Computed values

compound  theory  remark  dens. [g/cm³]  Young's modulus (Y) [GPa]  average atomic coordination  bond length averaged over all bonds [Å]  per-atom formation energy [eV/atom]
germanium-tellurium-selenium glass (42 at.% Ge, 19 at.% Te and 39 at.% Se)  r2SCAN+rVV10  a learned potential made the glass  4.840  23.744  2.810  2.510  -0.091